Simulation summary

monoclinic zinc tungstate (ZnWO₄) (No. 13), (001) surface, 5.0 Å thin film by PBEsol (remark: doubtful: it includes the strain energy of another functional's geometry) → specific surface energy 0.80 J/m²
tetragonal cadmium indium selenide (CdIn₂Se₄) (No. 121), (101) surface, 15.5 Å thin film by PBE+D3 (remark: doubtful: it includes the strain energy of another functional's geometry) → specific surface energy 0.60 J/m²
wurtzite zinc sulphide (No. 186), (101̄0) surface, 13.1 Å thin film by PET-OMAD-S+D3(BJ) (machine-learned potential) → specific surface energy 0.75 J/m²
Ni (Fm-3m), (311) surface, 11.4 Å film by MEAM (force field) → specific surface energy 2.02 J/m²; vs expt.: Ni (Fm-3m): mean surface energy = 1.94 J/m² (at melting point, in vacuum, zero creep)
Fe2Si (P-3m1), (10-10) surface, 6.8 Å film by PBE → specific surface energy 2.13 J/m²
orthorhombic NbTa₂C₃ (No. 71), (001) surface, 18.9 Å thin film by PBEsol → specific surface energy 3.69 J/m²
trigonal Cu₅Pt (No. 164), (101̄0) surface, 4.5 Å thin film by MEAM (force field) → specific surface energy 1.38 J/m²
monoclinic NiCoGeSi (No. 11), (010) surface, 6.5 Å thin film by SevenNet-0 (machine-learned potential) → specific surface energy 1.40 J/m²
LaNi2Ge2 (I4/mmm), (100) surface, 8.3 Å film by LDA (remark: doubtful: it includes the strain energy of another functional's geometry) → specific surface energy 1.49 J/m²
thortveitite-type Mg2As2O7 (C2/m), (110) surface, 5.2 Å film by MACE-MPA-0+D3(BJ) (machine-learned potential) (remark: doubtful: the cells may differ in a second way, such as a distortion that only some of them made, so their differences needn't come from the stated change) → specific surface energy 0.81 J/m²
rhombohedral Al₃Co (No. 166), (112̄0) surface, 8.4 Å thin film by PET-OMat-S (machine-learned potential) → specific surface energy 1.35 J/m²
trigonal CoMnSeTe (No. 156), (112̄0) surface, 8.0 Å thin film by PBE (remark: doubtful) → specific surface energy 0.34 J/m²
monoclinic WNbGe₂Si₂ (No. 12), (100) surface, 12.2 Å thin film by r2SCAN → specific surface energy 1.74 J/m²
cubic BeCo₂Ti (No. 225), (110) surface, 5.9 Å thin film by r2SCAN (remark: doubtful: it includes the strain energy of another functional's geometry) → specific surface energy 2.90 J/m²
PdAg2 (C2/m), (100) surface, 16.9 Å film by PBEsol → specific surface energy 1.55 J/m²
rhombohedral PbSiGe₂ (No. 160), (112̄0) surface, 8.5 Å thin film by LDA (remark: doubtful: it includes the strain energy of another functional's geometry) → specific surface energy 0.79 J/m²
orthorhombic NbTiO₄ (No. 65), (100) surface, 6.6 Å thin film by CHGNet 0.3.0 (machine-learned potential) → specific surface energy 0.43 J/m²
monoclinic Al₂Si₂O₇ (No. 15), (001) surface, 13.2 Å thin film by SevenNet-0 (machine-learned potential) → specific surface energy 1.31 J/m²
rock salt zirconium mononitride (No. 225), (110) surface, 6.4 Å thin film by PBEsol → specific surface energy 2.96 J/m²
trigonal ordered Hg₀.₅Cd₀.₅S₀.₅Te₀.₅ (No. 156), (112̄0) surface, 8.7 Å thin film by r2SCAN → specific surface energy 0.13 J/m²
cubic NiCo (No. 227), (001) surface, 3.5 Å thin film by PBEsol → specific surface energy 2.77 J/m²
monoclinic TiGe₂O₆ (No. 5), (001) surface, 17.3 Å thin film by revPBE (remark: doubtful: it includes the strain energy of another functional's geometry) → specific surface energy 0.76 J/m²
NaLaTe2 (R-3m), (10-10) surface, 5.3 Å film by r2SCAN → specific surface energy 0.51 J/m²
monoclinic ordered Sc₀.₅In₀.₅N (No. 12), (010) surface, 8.1 Å thin film by r2SCAN → specific surface energy 2.39 J/m²
orthorhombic MnLaSi₂ (No. 63), (001) surface, 6.0 Å thin film by PET-OMat-S (machine-learned potential) → specific surface energy 1.28 J/m²
trigonal Zr₂HfCN₂ (No. 164), (101̄0) surface, 8.4 Å thin film by PBEsol → specific surface energy 2.96 J/m²
PdBiSb (P-1), (001) surface, 19.0 Å film by PBE → specific surface energy 0.33 J/m²
Mg2SSe (R-3m), (11-20) surface, 7.5 Å film by PBEsol → specific surface energy 0.84 J/m²
tetragonal FeLaSi (No. 129), (100) surface, 4.0 Å thin film by vdW-DF-C09 (remark: doubtful: it includes the strain energy of another functional's geometry) → specific surface energy 1.66 J/m²
hexagonal sodium bismuthide (No. 194), (0001) surface, 4.8 Å thin film by LDA → specific surface energy 0.31 J/m²
Cr3MnGaAl (P4mm), (110) surface, 8.2 Å film by LDA (remark: doubtful: it includes the strain energy of another functional's geometry) → specific surface energy 2.49 J/m²
WMo2Si6 (C222), (001) surface, 13.2 Å film by SevenNet-0 (machine-learned potential) → specific surface energy 0.94 J/m²